First-principles data

r²SCAN+rVV10 predicts that Na3Ce3GeS8 (space group R-3m, #166) has a Bader volume averaged over Na sites of 9.4 Å³, a Bader volume averaged over Ce sites of 19.0 Å³, a Bader volume averaged over Ge sites of 16.4 Å³ and a Bader volume averaged over S sites of 32.7 Å³. DFT (r2SCAN) gives ScMg5Ag4 (space group P4/mmm, #123) a ħω_p of 6.08 eV, a square root of the mean-square Fermi velocity of 7.70 ×10⁵ m/s, a λ × ρ0 of 11.1 ×10⁻¹⁶ Ω m², a smallest intraband plasma frequency of 5.88 eV, a Drude plasma energy (maximum over directions) of 6.18 eV and a ρλ product along the best axis of 10.4 ×10⁻¹⁶ Ω m². DFT (r2SCAN) predicts that ZrTa3 (space group Cmmm, #65) has a Bader volume averaged over Zr sites of 17.8 Å³ and a Bader volume averaged over Ta sites of 19.5 Å³. r²SCAN+rVV10 shifted to the HSE06 gap predicts that Rb2Y2ZrS6 (space group C2/m, #12) has a direct absorption edge (α = 1 μm⁻¹) of 3.50 eV, a calculated absorption edge offset above Eg of 0.65 eV, a direct absorption edge (α = 10 μm⁻¹) of 3.61 eV, an α_direct at λ = 589 nm of 0.00 per μm and a maximum theoretical PV efficiency for a 0.5-micrometer-thick absorber (direct absorption only) of 1.1 %. DFT (r2SCAN) predicts that Au5Zn3 (space group Immm) has a density of states at the Fermi level of 0.27 per eV per atom. r²SCAN+rVV10 predicts that Ba2BiCuS5 (space group Cmc2_1, #36) has a 5p orbital population per Ba atom (occupied states) of 6.0, an occupied Ba 5p band center relative to the Fermi level of -11.88 eV, a 6s orbital population per Bi atom (occupied states) of 1.9, an occupied Bi 6s band center relative to the Fermi level of -9.91 eV, a 6p orbital population per Bi atom (occupied states) of 2.2 and a 3d orbital population per Cu atom (occupied states) of 9.4. r²SCAN+rVV10 gives Ba2SiAsP (space group Pmmn) a Vzz(As) of 17.6 ×10²¹ V/m², an As quadrupolar asymmetry parameter ηQ of 0.56, a size of the As NMR quadrupolar coupling CQ of 132 MHz, a max. NQR freq. (As) of 69.5 MHz, a Vzz(P) of 9.37 ×10²¹ V/m² and a P quadrupolar asymmetry parameter ηQ of 0.17. r²SCAN+rVV10 gives Rb3Sc3TiS8 (space group R-3m, #166) a Bader volume averaged over Rb sites of 26.4 Å³, a Bader volume averaged over Sc sites of 10.1 Å³, a Bader volume averaged over Ti sites of 9.1 Å³ and a Bader volume averaged over S sites of 30.0 Å³. DFT (r2SCAN) gives Sr2Rh4InGe3 (space group P-4m2, #115) a G-modulus of 38.8 GPa, an elastic modulus of 104 GPa, a Poisson's ratio ν of 0.35, a ρ of 7.86 g/cc, a hydrostatic bulk modulus of 113 GPa and a universal elastic anisotropy index of 0.26. DFT (r2SCAN) gives HfZrIr (space group Pnma, #62) a total DOS at the Fermi energy calculated with SOC of 0.68 per eV per atom and a cohesion energy calculated with SO coupling of 6.82 eV atom⁻¹. DFT (r2SCAN) gives La12Ni5Sn (space group Immm, #71) a density of states at the Fermi level of 0.89 per eV per atom. DFT (r2SCAN) predicts that Pt (space group I4/mmm) has a ΔEf of 0.08 eV atom⁻¹. hybrid DFT (HSE06) predicts that Rb2RuI2Cl4 (space group C2/m) has a calculated VBM–CBM gap of 1.39 eV. r²SCAN+rVV10 predicts that OsSe2Cl12 (space group Fdd2) has a Bader volume averaged over Os sites of 13.6 Å³, a Bader volume averaged over Se sites of 14.5 Å³ and a Bader volume averaged over Cl sites of 27.8 Å³. DFT (r2SCAN) predicts that EuThF6 (space group Cmme, #67) has a Vzz(Eu) of 6.87 ×10²¹ V/m², a Eu quadrupolar asymmetry parameter ηQ of 0.46, a size of the Eu NMR quadrupolar coupling CQ of 150 MHz, a max. NQR freq. (Eu) of 43.3 MHz, a Vzz(Th) of 17.7 ×10²¹ V/m² and a Th quadrupolar asymmetry parameter ηQ of 0.37. r²SCAN+rVV10 predicts that KTl2CuCl5 (space group Ibam) has a hull distance of 27 meV per atom, an E_coh per atom of 3.12 eV atom⁻¹, a ρ of 4.76 g/cc and a ΔHf (incl. SOC) of -1.266 eV atom⁻¹. r²SCAN+rVV10 gives C6H8AgIN2 (space group P-1, #2) an elastic stiffness constant C24 of 0.3 GPa, an elastic stiffness constant C25 of -0.1 GPa, an elastic stiffness constant C26 of -0.8 GPa, an elastic stiffness constant C34 of 4.7 GPa, an elastic stiffness constant C35 of -3.5 GPa and an elastic stiffness constant C36 of 1.2 GPa. DFT (r2SCAN) gives Zn3(BO3)2 (space group P-1, #2) a G-modulus of 32.5 GPa, an elastic modulus of 86.4 GPa, a Poisson's ratio ν of 0.33, a ρ of 4.19 g/cc, a hydrostatic bulk modulus of 65.3 GPa and a universal elastic anisotropy index of 2.8. r²SCAN+SOC predicts that C10H9ClN4OS (space group P-1, #2) has a valence-band spin splitting Δv of 0.00 meV, a k-linear spin-splitting coefficient of the valence band of 0.00 eV Å, a spin-orbit-induced spin splitting in the conduction band of 0.00 meV and a SOC-induced spin-splitting parameter α (conduction band) of 0.00 eV Å. DFT (r2SCAN) predicts that Fr2KScF6 (space group Fm-3m, #225) has a nearest-neighbour Sc–F distance of 2.03 angstrom, a nearest-neighbour K–F distance of 2.61 angstrom and a nearest-neighbour Fr–F distance of 3.29 angstrom. DFT (r2SCAN) gives YGaSn (space group I4_1md, #109) a ρλ along the worst axis of 19.8 ×10⁻¹⁶ Ω m². DFT (r2SCAN) gives Nb2RhAl3 (space group P6_3/mmc, #194) a bulk modulus B0 of 175 GPa. r²SCAN+U gives BiMnO4 (space group Cmcm, #63) a splitting between the top valence band and the next same-spin band of 0.73 eV. r²SCAN+U predicts that Fe3P6O20 (space group C222_1, #20) has a CBM effective mass of 21.00 m0. r²SCAN+rVV10 predicts that Y5Te8 (space group C2/m, #12) has a ΔEf of -1.54 eV atom⁻¹. DFT (r2SCAN) gives LaCrN2 (space group Cmce) an average Bader charge of La of 1.79 e, an average Bader charge of Cr of 1.37 e and an average Bader charge of N of -1.58 e. DFT (r2SCAN) gives Fe6Co5Ir (space group Immm) a Fe 3d partial density of states at the Fermi level per eV per Fe atom of 0.48, a Co 3d partial density of states at the Fermi level per eV per Co atom of 0.17 and an Ir 5d partial density of states at the Fermi level per eV per Ir atom of 0.26. DFT (r2SCAN) gives LaY3Mg4 (space group P4/mmm, #123) an average Bader charge of La of 0.55 e, an average Bader charge of Y of 0.96 e and an average Bader charge of Mg of -0.85 e. DFT (r2SCAN) predicts that Sc8Ru2Ga (space group Imm2, #44) has a calculated VBM–CBM gap of 0.00 eV. r²SCAN+U predicts that Fe4O3F5 (space group P-1) has a calculated Eg (direct) of 1.25 eV. r²SCAN+U predicts that NaCoMnCl6 (space group C2/c, #15) has a size of the Co NMR quadrupolar coupling CQ of 78.4 MHz, a max. NQR freq. (Co) of 15.8 MHz, a Vzz(Mn) of -4.12 ×10²¹ V/m², a Mn quadrupolar asymmetry parameter ηQ of 0.04, a size of the Mn NMR quadrupolar coupling CQ of 32.9 MHz and a max. NQR freq. (Mn) of 9.86 MHz. r²SCAN+rVV10 predicts that C13H13AgN4O3S (space group P-1) has a B/G ratio of 3.00, a longitudinal wave velocity of 3.57 km s⁻¹, a transverse elastic wave velocity vt of 1.71 km s⁻¹, a mean acoustic wave velocity of 1.93 km s⁻¹, a TD of 268 K and a minimum lattice thermal conductivity κ_min of 0.85 W/m·K.